Simulation summary

Neutral Sc on the Mg site (site 2 of 2) in Mg3ScPt12 intermetallic (P4/mmm, no. 123) (32 atoms per supercell, pure elements as reference) was studied in PET-MAD-S 1.6 (machine-learned potential), where its formation energy equals -2.03 eV.
A neutral interstitial H atom in La6CO5 (C2/m, no. 12) (36 atoms per supercell, pure elements as reference) was studied in r²SCAN, where its formation energy equals -0.14 eV.
Within HSE, a neutral interstitial C atom in NbPt6In intermetallic (P4/mmm, no. 123) (32 atoms per supercell, pure elements as reference) (remark: doubtful: it includes the strain energy of another functional's geometry) is found to have a formation energy of 4.26 eV.
Within HSE06+D3(BJ), a neutral native Pt interstitial in V2Pt3Se5Te5 (P1, no. 1) (30 atoms per supercell, pure elements as reference) (remark: doubtful: it includes the strain energy of another functional's geometry) is found to have a formation energy of -0.33 eV.
A neutral Te vacancy defect (site 3 of 4) in Ge8S3SeTe4 (P1, no. 1) (32 atoms per supercell, pure elements as reference) was studied in GGA-PBEsol, where its formation energy equals 1.91 eV.
Within GGA-PBEsol, a neutral Ti vacancy defect (11-fold site) in Ti2Al intermetallic (P6_3/mmc, no. 194) (36-atom supercell, Al-rich conditions) is found to have a formation energy of 1.36 eV.
Within GGA-PBEsol, a neutral B interstitial in CaY2SnN (P4/mmm) (30-atom cell, from the pure elements) is found to have a formation energy of 1.37 eV.
Within HSE, a neutral interstitial O atom in LaPdAl11 intermetallic (P-1, no. 2) (26 atoms per supercell, pure elements as reference) (remark: doubtful: it includes the strain energy of another functional's geometry) is found to have a formation energy of -3.85 eV.